First-principles data

compound & symmetry & case & functional & remark & result \\
\hline
LiCuIn2Se4 & I-42m & neutral In vacancy, 32-atom cell, from the pure elements & PBEsol+D3 & doubtful: it includes the strain energy of another functional's geometry & defect formation enthalpy ΔH$_f$ 4.01 eV \\
hexagonal IrAl$_3$ & No. 194 & indium incorporated on the aluminum sublattice (3-fold site), 1.85% In substitution & rev-vdW-DF2 & doubtful: the cells may differ in a second way, such as a distortion that only some of them made, so their differences needn't come from the stated change & density of states within about 0.4 eV of the Fermi energy 0.204 states/eV per atom \\
tetragonal Co$_8$NiB$_2$Si$_4$ & No. 121 & - & DFT-HSE06 & - & density of states within about 0.4 eV of the Fermi energy 0.429 states/eV per atom \\
cubic Rh$_7$Ga & No. 225 & neutral vacancy on the rhodium sublattice (next to 12 Rh), 32-site supercell, μ_Ga at the Ga-rich limit & r2SCAN+SOC & - & defect formation enthalpy ΔH$_f$ 1.99 eV \\